Compound & Symmetry & System & Theory & Remark & Result \\
\hline
Mo(110) (clean surface) & - & reaction MoO2Br2 → MoO2Br2* (between the inhibitors) at a full inhibitor layer of bis(dimethylamino)dimethylsilane (bound by SiMe2(NMe2)2 → SiC6H17N2* + ½ H2; 2.0 per nm²), A = 1.54 nm² per cell & rev-vdW-DF2//r²SCAN+rVV10 & not checked against measurements; the inhibitors move aside, over an unknown barrier; the top may be a constrained point on the way into the layer & TS energy relative to separated reactants -0.90 eV \\
erbium-doped HfO$_{2}$, monoclinic P21/c polymorph, 12.5% cation-site substitution, 3.12% of O sites vacant as compensation & - & stress-free, Hf$_{28}$Er$_{4}$O$_{62}$ SQS supercell, one configuration & PBEsol & not checked against measurements & shortest lattice parameter of the pseudocubic cell 5.143 angstrom; middle pseudocubic lattice parameter 5.191 angstrom; long-axis lattice parameter of the pseudocubic cell 5.300 angstrom \\
reaction Ti(CH3)2Cp2* + H* → Ti(CH3)2(Cp)* + CpH* on Al-terminated Al3Ti(110) & - & - & r²SCAN+rVV10//rev-vdW-DF2 & this method puts whole depositions too far uphill; may include the slab's own magnetism & reaction energy at infinite separation of the adsorbed species -0.32 eV \\
reaction Hf(N(CH3)2)(NH)* → Hf(HN(CH3)2)N* on Hf/N-terminated HfN(100) & - & - & rev-vdW-DF2 & this method puts whole depositions too far uphill; the program warned about an electronic state & reaction energy at infinite separation of the adsorbed species 1.49 eV \\
Al(CH$_{3}$)$_{2}$Cl$_{2}$* + TiCl$_{3}$* -> Ti(CH$_{3}$)Cl$_{3}$* + Al(CH$_{3}$)Cl$_{2}$* on γ-TiAl(110) with Al termination & - & - & RPBE//rev-vdW-DF2 & this method puts whole depositions too far uphill; may include the slab's own magnetism & reaction energy at infinite separation of the adsorbed species -0.25 eV \\
InGaZnO$_{4}$ (amorphous, low density, 5.24 g/cm³) & - & Zn atom (bonded to 5 O; 3.36 Å from the defect) at interstitial H (charge -1; as a hydroxyl; nearest metals Zn at 2.5 Å, In at 2.7 Å, In at 2.7 Å, Zn at 3.1 Å and In at 3.3 Å) & LAK on r²SCAN geometries & such values missed their lab check; a learned potential made the glass; it may ionize in a larger cell; metals trap two of the electrons, and in HSE06 such forms are almost never as stable as charge +1; includes a lasting rearrangement of the glass & ⁶⁷Zn quadrupole coupling constant (C_Q) -15.8 MHz \\
zinc-blende BP & - & - & PBEsol (partly with r²SCAN force constants) + Boltzmann transport (3- and 4-phonon scattering) & only informally compared with measurements & phonon thermal conductivity of the isotopically pure crystal at 300 K 556 W/(m K) \\
aqueous half-reaction [SnCl3(OH)(H2O)2] + 2 e⁻ ⇌ [SnCl3(OH)]²⁻ + 2 H2O & - & - & r²SCAN-D4/SMD//B3LYP-D4 with 12 explicit outer waters & the method's mean absolute error on like measurements is 0.30 V; a species often fell apart among outer waters & standard half-cell reduction potential versus SHE -0.10 V \\
2-atom Ta cluster on TiN(111) terminated by a complete NH layer at the positions of the next N layer & - & most stable structure found, including reactions with the surface & RPBE & the same calculation in r2SCAN+rVV10 missed its lab check; it reacts with the surface, and a lower structure may well be missing; an idealized termination & per-atom dissociation energy of the supported cluster into isolated adatoms -0.61 eV; formation energy per atom relative to the bulk metal 0.54 eV; E$_{b}$/n relative to isolated gas-phase atoms (positive = bound) 6.94 eV \\
gaseous ZnCl2(PH3) & - & name: dichloro(phosphine)zinc & B2GP-PLYP-D3(BJ)//ωB97X-D3(BJ) & not checked against measurements & first vertical ionization energy 10.30 eV; AEA (anion consists of loosely bound fragments) 0.80 eV; anion vertical detachment energy (anion consists of loosely bound fragments) 2.51 eV \\
gas-phase RuO$_{2}$H$_{2}$ fragmenting into Ru(O)H$_{2}$ and atomic oxygen & - & - & PBE0-D3(BJ)//ωB97X-D3(BJ) & not checked against measurements & bond strength (BDE, 0 K) 5.13 eV \\
H loss from (CH$_{3}$)$_{3}$CN* to give CH$_{3}$C(CH$_{2}$)(CH$_{3}$)N* and H* on the N-terminated (10$\bar{1}$1) facet of epsilon-TaN & - & - & harmonic transition-state theory on r²SCAN+rVV10//rev-vdW-DF2 & the same calculation in rev-vdW-DF2 missed its lab check on barriers & log10 of the forward rate coefficient in s⁻¹ at 200 °C 1.0; log10 of the forward rate coefficient in s⁻¹ at 300 °C 2.9; log10 of the forward rate coefficient in s⁻¹ at 400 °C 4.3; log10 of the backward rate constant in site⁻¹ s⁻¹ at 300 °C and unit coverages -1.7 \\
orthorhombic TiNiSi & Pnma & at the r2SCAN equilibrium geometry, lattice constants ordered b < a < c & r²SCAN + Boltzmann transport with a constant mean free path & this method missed its lab check; the bands' parts of the mean Hall coefficient nearly cancel, so unequal scattering could change even its sign & ordinary Hall coefficient for B ∥ a and ω$_{cτ}$ ≪ 1 at 295 K (R$_{H}$ < 0 for electrons) -136 ×10⁻¹⁰ m³/C; normal Hall coefficient at 295 K (low field along b, negative for n-type conduction) 49.1 ×10⁻¹⁰ m³/C; ordinary weak-field Hall coefficient at 295 K with the field along the c axis (negative for electron-like carriers) 37.5 ×10⁻¹⁰ m³/C; orientation-averaged normal Hall coefficient at 295 K (low field, negative for n-type conduction) -16.4 ×10⁻¹⁰ m³/C \\
Al3Sc & Pm-3m & cleavage on the (111) plane, L12 structure & r2SCAN & this method missed its lab check; leaves out plastic flow and lattice trapping & ideal brittle (Griffith) fracture toughness under mode I loading 0.74 MPa m^0.5 \\
substrate-free ZrO$_{2}$ film with a thickness of 6 cation layers, cut parallel to the (001) plane of the polar Pca21 crystal & - & polar axis [001], substitutions of 2 F for one O, 2 per side per 27 Å², surfaces named by the polarization before relaxation & one-shot HSE06 on r²SCAN+rVV10 orbitals and geometries & not checked against measurements; the film left that phase as it relaxed, and what it became depends on the search; rough, as the bare film leaves this phase & ΔE per O → 2 F exchange vs. the bare slab (HF in, H$_{2}$O out, negative if favorable) -2.496 eV \\
amorphous Al2O3 with 7.2 OH per nm² & - & Al atom (bonded to 3 C, and to O of the surface) of intact adsorbed AlEt3, coverage 0.90 per nm² & HSE06 ΔSCF on r²SCAN+rVV10 geometries & not checked against measurements; one small patch, and a learned potential made the glass; the surface is metastable, as it has a lower form & Al 2p3/2 binding energy shift with respect to Al bound to 3 C in gas-phase triethylaluminum -2.07 eV \\
β-Si$_{3}$N$_{4}$ & P6$_{3}$/m & P$_\text{Si}$-V$_\text{N}$ associate, charge +1, spin 1/2, on the N site with 3 Si at a mean 1.74 Å, about C1 symmetry, nucleus: P with 3 N at 1.68 Å, part of the defect and with the most spin & DD-PBE0 on HSE06 geometries & this charge is never the stable one; the isotropic part lacks core polarization & A$_{iso}$(³¹P) 1674 MHz; ³¹P anisotropic hyperfine coupling constant b (A∥ = a + 2b) 113 MHz \\
rutile TiO2 with 1 Al for Ti and 1 F for O in 8 formula units & - & lowest arrangement found, (001) film at 0% biaxial strain, space group Cm, the ideal rutile cell's axes a ≤ b & LDA & not checked against measurements; undoped rutile TiO2 comes out much too soft; includes local shifts around the defects & site-averaged Ti polar displacement δ$_{a}$ 0.007 angstrom; average Ti polar off-centering along b 0.007 angstrom; site-averaged Ti polar displacement δ$_{c}$ 0.052 angstrom; ionic dipole moment per unit volume from formal charges 9.0 μC cm⁻² \\
the gas-phase dissociative ionization e⁻ + FeF2(CO)4 → FeF(CO)4 + F⁺ + 2 e⁻ & - & - & r²SCAN-D4//ωB97X-D3(BJ) & not checked against measurements; the double hybrid and the other functionals disagree; a ground state's spin is unsure & thermodynamic threshold energy at 0 K 20.82 eV \\
an O vacancy near the interface of amorphous SiO2 on amorphous InGaZnO4 (model 2) & - & 0.4 Å into the amorphous SiO2 from interface 1 & r2SCAN & one site in one model; a metastable level in HSE06; includes a wider rearrangement of the stack; the same calculation in HSE06 missed its lab check & (+2/+1) charge transition level above the VBM of amorphous InGaZnO$_{4}$ 0.85 eV; (+1/0) charge transition level above the VBM of amorphous InGaZnO$_{4}$ 0.63 eV \\
the gas-phase reaction Al(acac)I2 → AlI2 + acac & - & acac: acetylacetonate & optB88-vdW//PBE0-D3(BJ) & not checked against measurements & reaction enthalpy at 298 K 531.6 kJ mol⁻¹ \\
the gas-phase dissociation AlCl(OEt)⁺ → Al(OEt)⁺ + Cl & - & - & ωB97M-V//ωB97X-D3(BJ) & not checked against measurements & fragmentation energy at 0 K 4.51 eV \\
amorphous mixed oxide of indium, gallium and zinc in the atomic proportions 1:2:1 & - & O atom (bonded to 1 In and 2 Ga; 2.78 Å from the defect) at interstitial H (charge +1; as a hydroxyl; nearest metals Zn at 2.3 Å, Ga at 2.5 Å, In at 2.7 Å, Zn at 2.8 Å and Ga at 3.0 Å) & HSE06 on r²SCAN geometries & such values missed their lab check; a learned potential made the glass; includes a lasting rearrangement of the glass & C_Q(¹⁷O) 4.95 MHz \\
near-interface N vacancy in Si$_{4}$O$_{5}$N$_{2}$/Si(001) & - & 3-coordinated site (all Si) in amorphous Si$_{4}$O$_{5}$N$_{2}$, 4.1 Å away from interface 1 & HSE06 & one site in one model; a metastable level; the defect moves or rebonds away from this site; includes a wider rearrangement of the stack; this method missed its lab check; includes rebonding & ΔQ between the relaxed geometries of charge states +1 and 0 13.7 amu^½ Å \\
excess Ta atom in non-crystalline WN & - & inserted into the largest voids, then relaxed, average over sites & RPBE on r²SCAN geometries & not checked against measurements; a learned potential made the glass & heat of solution relative to bulk Ta -0.82 eV \\
amorphous In-Ga-Zn oxide (In:Ga:Zn = 5:1:6) & - & Zn atom (bonded to 4 O and 1 H; to 5 O without the defect; 1.77 Å from the defect) at interstitial H (charge -1; as H on metal; nearest metals Zn at 1.7 Å, Zn at 1.8 Å, In at 2.6 Å, In at 2.9 Å and Ga at 3.0 Å) & HSE06 on r²SCAN geometries & such values missed their lab check; a learned potential made the glass; usually not the lowest form at this charge & ⁶⁷Zn quadrupole coupling constant (C_Q) 13.4 MHz \\
sulfur–lead neutral-atom pair in isolation & - & lowest electronic state found, unrestricted calculation & scalar-relativistic r²SCAN & - & ⟨S²⟩ at 2.2 Å 0.00 \\
HfZrO4 & Pc & vacancy of O next to a vacancy of Zr, polar orthorhombic phase, Hf and Zr in alternate (001) planes, charge -3, spin 1/2, on the O site with 1 Hf and 2 Zr at a mean 2.11 Å, about C1 symmetry, nucleus: Hf with 6 O at 2.02 to 2.22 Å, 3.53 Å from the atom with the most spin & PBEsol on HSE06 geometries & the isotropic part lacks core polarization & ¹⁷⁷Hf isotropic hyperfine parameter a$_{iso}$ 196 MHz; axial part (A∥ − A$_{iso}$)/2 of the ¹⁷⁷Hf hyperfine tensor 9.69 MHz \\
methyl-terminated amorphous SiO$_{2}$ with residual OH (2.8 Si-CH$_{3}$ and 1.4 OH per nm²), a model of SiOCH & - & reaction O-H* + Ru(EtCp)(NC4H4) → O-Ru(NC4H4)* + EtCpH (Ru(EtCp)(NC4H4) = (ethylcyclopentadienyl)(pyrrolyl)ruthenium), A = 1.45 nm² per cell & rev-vdW-DF2//r²SCAN+rVV10 & not checked against measurements; one patch of a glass that a learned potential made; the slab may have a lower form & energy of the adsorbed products relative to the separated reactants 0.38 eV; reaction energy including product desorption, relative to the separated reactants 2.20 eV; product desorption energy 1.82 eV \\
Au adatom on free-standing O-doped 1H-MoSe$_{2}$ monolayer (one upper-face Se replaced by O) & - & at the first-order saddle point of the penetration path & r²SCAN+rVV10 & - & signed height from the midplane of the layer, positive above -0.77 angstrom; Bader partial charge of gold -0.23 e; Hirshfeld spin moment of Au 0.03 μ_B; N↑ − N↓ 1 μ_B; distance of closest approach between Au and Se atoms 2.39 angstrom; distance of closest approach between Au and Mo atoms 2.52 angstrom \\
bare Rh(111) slab & - & C atom (bonded to 2 H and C, and to Rh of the surface; one of 2 alike) of intact adsorbed C2H4, at a coverage of 1.01/nm² & RPBE ΔSCF on r²SCAN+rVV10 geometries & - & BE(C 1s) relative to the Fermi edge with single-line experimental calibration 283.80 eV \\
H/Ge(100)-(2×1) with H-Ge-Ge-H dimers & - & etch step (*Ge)GeF3 + HCl(g) → *GeH + GeClF3(g) (HCl breaking the last Ge-Ge back bond; once the site has reacted with 2 HF), simulation cell of 1.28 nm² & r²SCAN+rVV10 & may include the relief of strain in an etched pit; other bonds change too & change in outward dipole moment per cell after the reaction step and removal of any gaseous product, relative to the surface before the step 0.44 e Å \\